Formula	Space group	System	Method	Conduction band minimum below the vacuum level [eV]
NH4Sn(SO4)F	P21/c	(010) surface, ending in SnO over SO, from the bulk band edges	r2SCAN+rVV10	2.15
Cu2InGaS4	I-4	(110) surface, ending in CuInS2 over S, from the bulk band edges	r²SCAN	4.42
BeGeAsP	I2₁2₁2₁	(110) facet, As-terminated, with BeGe beneath, from the bulk band edges	HSE	4.11
Cu₂Al₂SeS₃	C2	(001) facet, S-terminated, with Al beneath, from the bulk band edges	r²SCAN	3.70
Ni₂InSbO₆	R3	(11-20) facet, O-terminated, with O and O beneath, from the bulk band edges	r2SCAN+U	5.72
LiPN₂	I-42d	(110) facet, N-terminated, with LiP beneath, from the bulk band edges	r²SCAN	2.47
NiCoCr₄S₈ (nickel cobalt chromium sulfide)	F-43m	(310) facet, terminated by half a layer of S, with Cr (out of NiCoCr₂), half a layer of S, half a layer of Cr₂S₄, half a layer of S, NiCoCr (out of NiCoCr₂), half a layer of S and Cr₂S₄ beneath, from the bulk band edges	r²SCAN	5.57
CrGeWO₆	P4₂nm	(110) facet, terminated by O (out of 3 O), with 2 O (out of 3 O) and Cr₂Ge₂W₂O₆ beneath, from the bulk band edges	r2SCAN+U	4.93
Hf3Sn2S8	C2/m	(31-1) surface, ending in S over S and Hf, from the bulk band edges	r²SCAN	4.72
CuAu-I-type Ga₂SbAs	-	(001) facet, terminated by half a layer of Ga, with Sb beneath, from the bulk band edges	HSE	3.91
Sr₄Te₃Se	P2/c	(010) facet, Sr₂Te₂-terminated, with Sr₂TeSe beneath, from the bulk band edges	r2SCAN+rVV10	2.74
CH₃CoNa₃O₇P₂	P2₁/m	(110) facet, terminated by HO (out of NaHO₂), with Co beneath, from the bulk band edges	HSE	0.25